| Formula | Space group | System | Method | Remark | Result | lab value |
|---|---|---|---|---|---|---|
| (1 1 0) YIrGe surface | Pnma | 3.6 Å film | optB88-vdW | doubtful: it includes the strain energy of another functional's geometry | surface energy per unit area 1.8 J m-2 | - |
| MgZnGe3O8 | Cm | Sb substitutional on Ge (site 1 of 2), 16.7% Sb | r2SCAN | - | lattice parameter a 10.01 angstrom; b lattice parameter 5.725 angstrom; c lattice constant 5.073 angstrom; mean dopant-site bond length (CN = 6) 2.087 angstrom; per-atom volume change ΔV/V_0 4.968 % | - |
| As3Se2SCl3 | R3 | - | PBEsol+D3 | - | compression modulus 40 GPa | - |
| chalcopyrite zinc tin diarsenide | - | S substitutional on As, 1 in 16 | MS-PBEl | doubtful: it includes the strain energy of another functional's geometry | substitution energy E_sub 0.2 eV | - |
| W3Si5C8 | Pm | Sn substitutional on C (site 6 of 8), 1 in 16 | PBEsol | - | density of electronic states g(E) within roughly 0.4 eV on either side of the Fermi level 0.347 states/eV per atom | - |
| (0 1 0) CuHgInTe3 surface | Cm | 11.1 Å film | PBEsol | - | theoretical minimum direct band gap 0.541 eV | - |
| RbAlPH | P63mc | Sn substituting for P, 1 in 18 | PBEsol | - | substitution energy E_sub 2.5 eV | - |
| Hf2Ni3CuAl2 | P3m1 | neutral Al vacancy (next to 6 Ni), 32-atom cell, from the pure elements | WC | doubtful: it includes the strain energy of another functional's geometry | energy of formation 3.6 eV | - |
| InGaAl2N4 | P-42c | neutral Al vacancy (site 1 of 2), 32-atom cell | PBEsol | - | total magnetic moment per cell 3 μB; highest spin magnetic moment among all atomic sites 0.514 μB | - |
| PtS | P42/mmc | Cd substituting for Pt, 1 in 16 | PBEsol | - | theoretical largest E_g near the Fermi energy 0.387 eV; theoretical HOMO-LUMO energy gap ΔE_HL 0.387 eV | undoped PtS (P42/mmc): optical gap 0.8 eV (298 K) |
| ZnSiO3 | Ibam | Ga substituting for Si, 1 in 8 | HSE06 | - | theoretical largest E_g near the Fermi energy 3.542 eV; theoretical HOMO-LUMO energy gap ΔE_HL 1.667 eV; total magnetic moment per cell 1 μB; highest spin magnetic moment among all atomic sites 0.456 μB | - |
| (1 0 0) dipotassium cyanamide surface | C2/m | 8.1 Å film | HISS | - | E_vac − E_VBM 4.2 eV | - |
| SnGeBi2Se5 | Cm | - | PBEsol | without LO-TO splitting | ω_max(Γ) 174 cm-1 | - |
| Co2Pd5AuNi6 | C2 | - | PBEsol | - | density 11.36 g/cm³; average nearest-neighbor distance ⟨d_NN⟩ 2.486 angstrom; lattice parameter a 4.408 angstrom; b lattice parameter 18.80 angstrom; c lattice constant 4.408 angstrom; β (conventional cell) 106.2 degrees | - |
| Sr2OBr2 | Ibam | N substituting for O, 1 in 6 | r2SCAN | - | total magnetic moment per cell 1 μB | - |
| ZrPd3 | I4/mmm | - | LDA | without LO-TO splitting | ω_max(Γ) 197 cm-1 | - |
| MoPt3 | P63/mmc | - | PBEsol | - | density of electronic states g(E) within roughly 0.4 eV on either side of the Fermi level 0.811 states/eV per atom | - |
| Sc5SbP3Se | Cm | - | r2SCAN | - | E_form -1.6 eV atom⁻¹ | - |
| (1 0 0) perovskite zinc metagermanate surface | Pnma | 5.1 Å film | rigid-ion Morse (force field) | - | surface energy per unit area 1.6 J m-2 | - |
| NaRhSe2 | R-3m | - | PBEsol | - | single-crystal elastic constant C13 37.07 GPa; single-crystal elastic constant C33 62.53 GPa; single-crystal elastic constant C44 22.74 GPa; Voigt-Reuss-Hill Poisson ratio ν_VRH 0.292; longitudinal wave velocity of the polycrystalline aggregate 4.040 km s⁻¹; transverse wave speed c_T in a polycrystalline solid 2.189 km s⁻¹ | - |
| (10-10) Ta2Mn3Si surface | P6_3/mmc | 12.5 Å film | PBEsol | - | vacuum work function 4.6 eV | - |
| LuScNb2O8 | P2 | - | SevenNet-0 (machine-learned potential) | - | average volume per atom 12 Å³/atom | - |
| SrMg3Cu8 | P3m1 | Cd substituting for Mg (next to 12 Cu and 4 Mg), 1 in 9 | mBEEF | - | density of electronic states g(E) within roughly 0.4 eV on either side of the Fermi level 0.325 states/eV per atom | - |
| Tl2ZnSiTe4 | I-42m | (100) surface, 8.3 Å film | PBEsol | - | surface energy per unit area 0.2 J m-2 | - |
| Sc2Ni3Sn2 | Cm | - | r2SCAN | - | density of electronic states g(E) within roughly 0.4 eV on either side of the Fermi level 0.643 states/eV per atom | - |
| (0 1 0) Y5ScN6 surface | C2/m | 5.1 Å film | HISS | - | theoretical E_g 0.5 eV | - |
| ScPd4As2 | P42/mnm | (001) surface, 8.0 Å film | r2SCAN | - | average nearest-neighbor distance ⟨d_NN⟩ 2.515 angstrom; distance between the top and bottom atomic planes of the slab 6.241 angstrom; minimum distance between any two atoms 2.448 angstrom | - |
| (1 1 0) TiCrIrZn surface | F-43m | 8.5 Å film | LDA | - | vacuum work function 4.9 eV | - |
| TaNb3P4 | Cm | Ti substitutional on Nb (site 3 of 3), 16.7% Ti | r2SCAN | - | lattice parameter a 11.89 angstrom; b lattice parameter 3.328 angstrom; c lattice constant 6.662 angstrom; mean dopant-site bond length (CN = 6) 2.520 angstrom; per-atom volume change ΔV/V_0 -0.404 % | - |
| CsMgAgSe2 | C2/m | neutral antisite Ag on the Mg sublattice, 30-atom cell | LDA | - | theoretical largest E_g near the Fermi energy 2.017 eV; theoretical HOMO-LUMO energy gap ΔE_HL 0.000 eV | - |
| Ba3Mn2WO9 | P-3m1 | neutral O vacancy (next to 1 Mn and 1 W), 30-atom cell | r2SCAN | - | average nearest-neighbor outward relaxation at the defect site 0.107 angstrom; largest host-atom relaxation distance 0.150 angstrom | - |
| Co2PdNi | I-4m2 | - | BLYP | - | net magnetic moment μ 1.1 μ_B/atom | - |